DFT results

crystal	system	theory	remark	adsorption energy before reaction (negative if bound) [eV]	reaction energy (from the separated reactants to the separated products) [eV]	reaction energy (from the separated reactants to the adsorbed products, before desorption) [eV]	desorption energy of the gaseous product [eV]
α-cristobalite SiO2(101) slab terminated by 4.9 single Si–OH groups per nm² of surface	etch step (*CH2)Si(CH3)3 + HF(g) → *CH3 + SiF(CH3)3(g) (HF breaking the last Si-C back bond), A_cell = 1.63 nm²	HSE06-D3(BJ)//r2SCAN+rVV10 with a ωB97M-V cluster correction	not checked against measurements	-0.62	-1.19	-1.84	0.66